Computed values

Q: What does r2SCAN+rVV10 give for rhombohedral (H<sub>3</sub>O)NO<sub>3</sub> [R3c]?
A: The formation energy per atom is -0.74 eV/atom.

Q: What does r²SCAN give for the orthorhombic Al<sub>3</sub>Si<sub>2</sub>(001) surface [Pmma]?
A: The surface energy σ is 1.04 J/m².

Task: estimate the r²SCAN result for orthorhombic Li<sub>2</sub>Rh<sub>3</sub>Si<sub>5</sub> [Ibam].
Answer: width of the hyperbolic energy window 0.00 eV, chroma in the L*a*b* color space 5, CIE L* 73, CIELAB a* 4, CIE b* 3 and lowest plasma energy E<sub>p</sub> over electric-field directions 2.10 eV

Q: What does r²SCAN give for Ti3Nb2CN4 [R-3m]?
A: The modulus of rigidity is 191 GPa and the Young's modulus is 473 GPa.

Task: estimate the AMSET without the carriers' screening of phonons (r2SCAN's bands fitted to HSE06's, with spin-orbit coupling) result for orthorhombic PdSeS [Pca2<sub>1</sub>] (temperature: 900, bands: hse06, carriers: electrons, doping: 19).
Answer: fraction of electron scattering due to polar phonons in the pure crystal at 900 K 65 %, polar optical phonon scattering rate of electrons in the pure crystal at 900 K 25.3 per ps, σ (AMSET, n<sub>e</sub> = 10¹⁹ cm⁻³, T = 900 K) 71 S/cm and AMSET thermopower at n = 10¹⁹ cm⁻³ and T = 900 K -458 μV/K

Q: What does r²SCAN give for tetragonal ordered Sr<sub>0.5</sub>Ca<sub>0.5</sub>O [P4/mmm]?
A: The density is 4.26 g/cc, the decomposition energy ΔE<sub>d</sub> (compound minus competing phases) is 55 meV/atom and the cohesive energy E<sub>c</sub> is 5.43 eV/atom.

Q: What does r²SCAN give for cubic Zn<sub>4</sub>Be<sub>3</sub>Si<sub>3</sub>O<sub>13</sub> [P-43n]?
A: The compression modulus is 145 GPa.

Q: What does r2SCAN+rVV10 give for cubic LiWAs [F-43m]?
A: The maximum local magnetic moment is 0.90 Bohr magnetons, the magnetisation μ<sub>0M</sub> is 0.33 T, the absolute value of the spin polarization at E<sub>F</sub> is 81 % and the energy of the lowest non-ferromagnetic order relative to the ferromagnetic state is 80 meV per magnetic atom.